Task: estimate the r2SCAN result for anatase TiO2 (I41/amd) with Ce on 6.25% of the Ti sites (1.8×10²¹ cm⁻³) (periodic array of neutral dopants, at the undoped r2SCAN lattice, site symmetry -42m) (remark: not checked against measurements).
Answer: average Ce nearest-neighbor distance 2.150 Å, minimum nearest-neighbor bond length d_min of Ce 2.108 Å, maximum nearest-neighbour distance of Ce 2.233 Å, off-site displacement of the cerium atom 0.00 Å and ⟨dNN⟩ of the replaced atom in the pure host 1.951 Å

Task: estimate the RPBE ΔSCF on r2SCAN+rVV10 geometries result for a C atom (bonded to 3 H and N; C-N 1.46 Å; one of 8 alike) of intact adsorbed Ta(NMe2)5 on Ir(111), with a quarter layer of O in fcc hollows (2×2) (coverage 0.98 per nm²) (remark: not checked against measurements; at best metastable, as a reacted form is lower).
Answer: C 1s XPS chemical shift vs. C bonded to 3 H and N in gas-phase Ta[N(CH3)2]5 (adsorbate-free surface work function added) 0.28 eV

Task: estimate the LC-ωPBE-D3(BJ)/SMD//B3LYP-D4 result for the aqueous reaction Si(CH3)2(OSiH3)(C(CH3)3) + H3PO4 → Si(CH3)2(C(CH3)3)(OP(O)(OH)2) + SiH3(OH) (undissociated molecules at 1 mol/L in pure water, no explicit solvent) (remark: checked against only a few measurements).
Answer: change in Gibbs energy on reaction at 25 °C -3.5 kJ/mol

Task: estimate the r2SCAN ΔSCF on r2SCAN+rVV10 geometries result for an O atom (bonded to Mo) of intact adsorbed MoO2Cl2 on pristine β-Ga2O3(010) (coverage = 0.73/nm2) (remark: not checked against measurements; the surface is metastable, as it has a lower form; at best metastable, as a reacted form is lower).
Answer: initial-state component of the O 1s binding energy shift with respect to O bound to Mo in gaseous MoO2Cl2 0.09 eV

Task: estimate the HSE06 result for a single Si vacancy in the near-interface region of SiO2 on (111)-oriented Si (Δz = 1.5 Å into Si from interface 2, site with coordination 4 (all Si)) (remark: one site in one model; the defect moves or rebonds away from this site).
Answer: net spin magnetic moment in charge state +2 0.00 μB and closest Si–Si distance across the vacancy at charge +2 3.14 Å

Q: What does rev-vdW-DF2 give for Ni(Me-amd)2 adsorbed on Ni/Si-terminated NiSi(111) precovered with 3.9 I per nm² (1.54 nm² cell, Me-amd: N,N'-dimethylacetamidinate) (remark: the surface itself rearranges; the layer rearranges into a higher form than its reference, and a lower one may exist; an adsorbed state may be short-lived; it may split as it lands)?
A: The minimum adsorbate–surface Ni–Si distance is 2.17 Å, the nearest-neighbour distance from adsorbate Ni to surface Ni is 2.51 Å, the minimum adsorbate–surface N–Ni distance is 2.04 Å, the minimum adsorbate–surface N–Si distance is 1.84 Å, the maximum C–N bond distance in the adsorbate is 1.47 Å and the carbon–carbon bond length in the adsorbate is 1.50 Å.

Task: estimate the HSE06 result for interstitial Cu in InAlP2 (P-4m2).
Answer: d_min(Cu–P), q = +1 2.41 Å

Q: What does BEEF-vdW on rev-vdW-DF2 geometries give for an ordered monolayer of the carboxylic acid C13H10O2 (R-COOH → RCOO* + H*, R = biphenyl-4-yl, H* on a surface anion) on clean (10-10) facet of AlN (remark: this kind of calculation missed its lab check)?
A: The packing density with the lowest energy per molecule among 2.59, 3.24 and 4.32 is 3.24 molecules/nm².

Task: estimate the r2SCAN result for Si on In's site at the In core of the perfect 60° dislocation in InP (F-43m) (Burgers vector 1/2⟨110⟩, line along ⟨110⟩, glide plane (111), core structure: glide set, with a 5/7 ring and a single period, one defect per 16.7 Å of line) (remark: not checked against measurements; includes the potential of a charged line, which depends on the cell).
Answer: ε(+1/-1) − E_VBM,bulk at the core 0.85 eV

Task: estimate the HSE06-D3(BJ)//r2SCAN+rVV10 result for the reaction Ti(NMe2)4 → Ti(NMe2)3* + NMe2* (dissociative adsorption) on bare Ge(100), with buckled dimers (p(2×2)) (surface cell area 1.28 nm²) (remark: r2SCAN+rVV10 missed its lab check on barriers; a higher saddle may lie on the way; the saddle covers only a later part of the step).
Answer: transition state energy with respect to the isolated reactants -1.58 eV

Task: estimate the r2SCAN result for the Ti-for-Ni substitution at the coincidence-type interphase boundary between (110)-oriented NiAl and (0001)-oriented Ru (A = 0.93 nm² per solute, coincidence lattice of 8:15 surface meshes, azimuthal rotation 30°, Ru strained by -0.2% and -2.2%) (remark: not checked against measurements; an idealized interface, with no sites tried inside the Ru; the conductor would break within itself first).
Answer: surface segregation energy of a substitutional solute from bulk NiAl onto the NiAl fracture surface (< 0 when bound) -1.01 eV

Task: estimate the ωB97M-V//ωB97X-D3(BJ) result for the gas-phase dissociation Cu(acac)(NMe3) → Cu(acac) + NMe3 (acac: acetylacetonato) (remark: not checked against measurements).
Answer: BDE(0 K) 1.27 eV

Q: What does r2SCAN+rVV10//rev-vdW-DF2 give for the reaction Ru(Me-amd)2(CO)2* → Ru(CH3NC(CH3)NCH2)(Me-amd)(CO)2* + H* on Al-terminated RuAl(100) precovered with 1.9 Me-amd per nm² (1.61 nm² cell, Me-amd: N,N'-dimethylacetamidinate) (remark: the same calculation in rev-vdW-DF2 missed its lab check on clean surfaces' barriers; it binds differently on the clean surface)?
A: The ETS(covered) − ETS(clean), both relative to the gas phase is -0.06 eV.

Q: What does HSE06 ΔSCF give for an O atom (bonded to 2 Si at 1.61 to 1.63 Å with an angle of 158°; 2.5 Å from the defect's centre; 0.6 Å into the amorphous Si4O5N2 from the interface) at a regular Si-Si bond with added F (charge +1; 0.9 Å into the Si from the interface) in a stack of Si4O5N2 layer on the (001) surface of silicon (remark: atoms' shifts narrowly missed their lab check; one small model of the interface)?
A: The O 1s XPS peak shift toward higher binding energy from the average position inside the amorphous Si4O5N2 before the defect is introduced is -0.03 eV.

Task: estimate the ωB97M-V//ωB97X-D3(BJ) result for the gas-phase abstraction Ir(acac)3 + H → Ir(CH3C(O)CHC(CH2)O)(acac)2 + H2 (acac: acetylacetonate).
Answer: transmission coefficient κ (Eckart tunneling, highest TS, 100 °C) 4.6, transmission coefficient κ (Eckart tunneling, highest TS, 200 °C) 2.5, transmission coefficient κ (Eckart tunneling, highest TS, 300 °C) 1.9 and transmission coefficient κ (Eckart tunneling, highest TS, 400 °C) 1.6

Q: What does harmonic transition-state theory on rev-vdW-DF2 give for CF3CHCHC(CF3)O* dissociating to CF3CCHC(CF3)O* + H* on Al/Cu-terminated θ-CuAl2(101) (remark: this method missed its lab check on barriers)?
A: The log10(k_rev/s⁻¹) at 300 °C, per site at unit coverages is 3.5 and the log10 of the reactive sticking coefficient at 300 °C is 0.0.

Q: What does G0W0@ωB97X-D3(BJ)//ωB97X-D3(BJ) give for gaseous Si2Me6 (name: hexamethyldisilane)?
A: The electron binding energy of occupied level 1, numbered downward from the highest with degenerate levels taken together is 9.0 eV, the electron binding energy of occupied level 2, numbered downward from the highest with degenerate levels taken together is 10.6 eV, the electron binding energy of occupied level 3, numbered downward from the highest with degenerate levels taken together is 11.0 eV, the electron binding energy of occupied level 4, numbered downward from the highest with degenerate levels taken together is 13.5 eV, the electron binding energy of occupied level 5, numbered downward from the highest with degenerate levels taken together is 13.8 eV and the electron binding energy of occupied level 6, numbered downward from the highest with degenerate levels taken together is 14.3 eV.

Q: What does r2SCAN+rVV10 give for pyridine adsorbed on bare tetragonal SrTiO3(001), SrO-ended (0.83 intact molecules per nm²) (remark: the real surface's reconstruction is left out)?
A: The net Bader charge of the adsorbate is -0.03 e and the vacuum level shift ΔE_vac due to adsorption is -0.30 eV.

Task: estimate the r2SCAN ΔSCF result for a metal with a share of the trapped electrons at interstitial H (charge -1; with two electrons trapped on metals) in amorphous ternary oxide containing indium and zinc in a mole ratio of 2 to 1 (remark: not checked against measurements; a learned potential made the glass; without the cell's charged background, about 0.2 eV higher per unit of positive charge; most sites may ionize in a larger cell; some sites aren't minima in HSE06; some sites include a lasting rearrangement of the glass; most sites are probably less stable than at charge +1).
Answer: Zn 2p BE shift vs. the defect-free film's Zn mean (average of 6 Zn sites) -0.07 eV, lowest Zn 2p binding energy shift among 6 Zn sites with respect to the Zn average in the defect-free film -0.43 eV and maximum ΔEB(Zn 2p) over 6 Zn-occupied sites, referenced to the mean for Zn in the defect-free film 0.31 eV

Task: estimate the rev-vdW-DF2 on r2SCAN+rVV10 geometries result for Ga adatom on a free-standing InSe monolayer containing a single top-layer Se vacancy (remark: not checked against measurements; a lower state that displaces an atom of the sheet isn't counted).
Answer: out-of-plane migration barrier through the layer, starting at the deepest site 1.34 eV

Task: estimate the r2SCAN result for MgF2 (P4_2/mnm) (rutile-type, (001)[010] shear, all other stress components relaxed).
Answer: strain along the plane normal under 1.4% shear 0.0 %, strain along the plane normal under 3.5% shear 0.0 %, strain along the plane normal under 7% shear -0.1 %, strain along the plane normal under 10.5% shear -0.2 %, strain along the plane normal under 14% shear -0.3 % and strain along the plane normal under 17.5% shear -0.5 %

Q: What does r2SCAN+rVV10 give for a shorted capacitor of polar (Pca21) Hf0.5Zr0.5O2 (001) between RuAl(110) electrodes (10 cation planes thick, ordered alloy, CsCl-type RuAl strained to fit the film, abrupt single-domain model, polarization counted from cubic fluorite, at the interface that the polarization points toward) (remark: not checked against measurements; the film reconstructed here)?
A: The areal density of contacts between zirconium in the film and ruthenium in the electrode is 7.6 per nm², the shortest Zr(film)–Ru(electrode) distance is 2.48 Å, the average Zr(film)–Ru(electrode) contact distance is 3.02 Å, the areal density of contacts between hafnium in the film and ruthenium in the electrode is 7.6 per nm², the shortest Hf(film)–Ru(electrode) distance is 2.59 Å and the average Hf(film)–Ru(electrode) contact distance is 3.10 Å.

Q: What does r2SCAN on HSE06 geometries give for the Sc_{Mg} defect in MgO (Fm-3m) (charge 0, spin 1/2, about D4h symmetry, nucleus: Sc with 6 O at 2.14 to 2.21 Å, part of the defect and with the most spin) (remark: not checked against measurements; a mean over unlike nuclei or directions; another electronic state than HSE06's; not a gapped ground state in this method)?
A: The scandium-45 quadrupole coupling constant (QCC) is 23.5 MHz.

Task: estimate the PBEsol on r2SCAN geometries result for an extra Ru atom in amorphous La2Hf2O7 (charge +1, Fermi level at mid-gap, mean over cells' lowest sites) (remark: not checked against measurements; a learned potential made the glass; the glass settled further in some cells).
Answer: E_sol vs. bulk Ru 2.88 eV and solution energy with a gas-phase Ru atom as reference -4.89 eV

Q: What does HSE06 on r2SCAN geometries give for an O atom (bonded to 2 In and 2 Ga; 3.45 Å from the defect) at interstitial H (charge -1; as a hydroxyl; nearest metals In at 2.5 Å, In at 2.5 Å, In at 2.6 Å, In at 2.8 Å and Ga at 3.0 Å) in amorphous ternary oxide containing indium and gallium in a mole ratio of 1 to 1 (remark: such values missed their lab check; a learned potential made the glass; metals trap two of the electrons, and in HSE06 such forms are almost never as stable as charge +1; includes a lasting rearrangement of the glass)?
A: The ¹⁷O C_Q is 1.65 MHz.

Q: What does r2SCAN+rVV10 give for polar o-Hf0.5Zr0.5O2 co-doped on the cation sublattice with Ca (3.12%) and Ta (6.25%) (mechanically free, single SQS configuration Zr15Hf14Ta2CaO64, uniform polarization flip, spacer layers turn polar and polar layers turn into spacers) (remark: this method missed its lab check; another path to the same state is lower; real films switch at far lower fields)?
A: The forward intrinsic coercive field (maximum-slope estimate from the switching path) is 15.2 MV/cm and the theoretical intrinsic coercivity from the steepest slope of the polarization-reversal path, backward is 13.9 MV/cm.

Q: What does HSE06 give for C_O + F near the interface of amorphous SiO2 on amorphous InGaZnO4 (a-InGaZnO4 side of interface 1, d = 1.7 Å) (remark: one site in one model)?
A: The net spin magnetic moment in charge state +2 is 1 μB and the largest local magnetic moment by Hirshfeld analysis, on C, charge state +2 is 0.45 μB.

Q: What does B3LYP-D4/C-PCM give for the intermediate in the aqueous cleavage of the Si-O bond of SiH(GeH3)2-OH (a cluster model of SiGe) by water (helped by H3PO4) (3 further explicit waters, etchant at 1 mol/L, associative path; at this point: adduct)?
A: The interatomic distance r(Si-O) for the bond to the departing group is 2.094 Å.

Task: estimate the PBEsol on r2SCAN+rVV10 geometries result for a freestanding (001)-oriented antipolar Pbca HfO2 thin film with a thickness of 6 cation layers (indexed with a = 10.0 Å, b = 5.2 Å, c = 5.0 Å, no adsorbates, Gd-doped in the second cation layer, 2 Gd on Hf sites and 1 O vacancy per 52 Å² cell) (remark: not checked against measurements; includes a move of the O vacancy to the surface).
Answer: ΔE_sol (host + bixbyite Gd2O3 → doped host + monoclinic HfO2) -0.004 eV per Gd and doping-induced change in the vacuum level difference (dopant-side surface minus opposite surface) 0.03 eV

Task: estimate the r2SCAN result for an In atom (with a share of the trapped electrons; neighbours O at 2.17, 2.21, 2.25 and 2.44 Å; nearest metal Ga at 3.18 Å; 4.09 Å from the defect) at interstitial H (charge -1; as a hydroxyl; nearest metals Ga at 2.2 Å, Zn at 2.3 Å, In at 2.4 Å, In at 3.0 Å and In at 3.0 Å) in amorphous mixed oxide of indium, gallium and zinc in the atomic proportions 2:1:1 (remark: such values missed their lab check, which had only other elements; a learned potential made the glass; it may ionize in a larger cell; metals trap two of the electrons, and in HSE06 such forms are almost never as stable as charge +1).
Answer: quadrupole coupling constant C_Q of ¹¹⁵In -123 MHz and EFG asymmetry parameter η 0.41

Task: estimate the HISS result for the (Cl_{C} + C_{i}) complex in 4H-SiC (at the h site of C, total magnetic moment 0 μ_B for q = +1 and 1 μ_B for q = 0, metastable configuration for q = +1) (remark: it has rearranged away from the named sites; such barriers missed their lab check, and real ones can be far lower).
Answer: nonradiative electron capture barrier in the Marcus approximation, charge state +1 before capture 0.07 eV and Marcus barrier for hole capture in charge state 0 2.05 eV

Q: What does HSE06 ΔSCF on r2SCAN+rVV10 geometries give for a C atom (bonded to 2 H, N and C; one of 4 alike) of intact adsorbed SiH2(NEt2)2 on clean (-111)-oriented monoclinic ZrO2 surface (coverage = 0.75/nm2) (remark: its lab check passed, but had no case like this)?
A: The BE(C 1s) relative to E_vac of the surface prior to adsorption (single-line experimental calibration) is 290.60 eV.